Simulation summary

compound; symmetry; functional; result
Rb2MnU2Se6; C2/m, No. 12; r2SCAN+rVV10; "volume magnetization μ_0M 0.30 T; degree of spin polarisation at the Fermi energy 100 %"
Fe3Co4; Cm, No. 8; r²SCAN; "volume magnetization μ_0M 2.36 T; degree of spin polarisation at the Fermi energy -59 %"
NaMgCrF6; P-31c; r2SCAN+U; volume magnetization μ_0M 0.31 T
Mn2FeS4; Imma; r²SCAN; "volume magnetization μ_0M 0.36 T; degree of spin polarisation at the Fermi energy 100 %"
Ti5V8; R-3m, No. 166; r²SCAN; "volume magnetization μ_0M 0.22 T; degree of spin polarisation at the Fermi energy -27 %"
CsLiNbCl6; P-31c, No. 163; r2SCAN+rVV10; volume magnetization μ_0M 0.042 T
Cs2PaBr5F; I4mm, No. 107; r2SCAN+rVV10; volume magnetization μ_0M 0.036 T
Rb4AgU3S8; R-3m, No. 166; r2SCAN+rVV10; "volume magnetization μ_0M 0.19 T; degree of spin polarisation at the Fermi energy 100 %"